## BeCN2 (Cmc21)
DFT-r2SCAN results
total magnetic moment per atom: 0.00 μ_B/atom

## monoclinic AsHF6 (Cm)
r2SCAN+D4 results
total magnetic moment per atom: 0.00 μ_B/atom

## cubic Mg2NiGa (Fm-3m)
DFT-r2SCAN results
total magnetic moment per atom: 0.00 μ_B/atom

## YCo5 (P6/mmm)
DFT-r2SCAN results
total magnetic moment per atom: 1.32 μ_B/atom
experiment: saturation moment per atom 1.39 μB (CaCu5 type, 4.2 K)

## rhombohedral BaMn(CO3)2 (R-3)
r2SCAN+U results
total magnetic moment per atom: 0.00 μ_B/atom

## triclinic Al(OH)F2 (P1)
DFT-r2SCAN results
total magnetic moment per atom: 0.00 μ_B/atom

## LaScS3 (Pnma)
r2SCANh results
total magnetic moment per atom: 0.00 μ_B/atom

## LiCrSe2 (I41/amd)
DFT-PBE results
total magnetic moment per atom: 0.75 μ_B/atom